Calculated properties

1. a free-standing (101) film of 6 cation layers cut from tetragonal (P42/nmc) HfO2, indexed on a 3.6 × 3.6 × 5.2 Å cell, 1×2 cell, bare, doped with 2 La for Hf and 1 O vacancy per 89 Å² cell, dopants in the middle layers: r2SCAN on r2SCAN+rVV10 geometries (remark: not checked against measurements; the doped film is only metastable) solution energy (taking up hexagonal La2O3 and giving off monoclinic HfO2) 0.114 eV per La, magnitude of the change on doping in the vacuum-level step 0.11 eV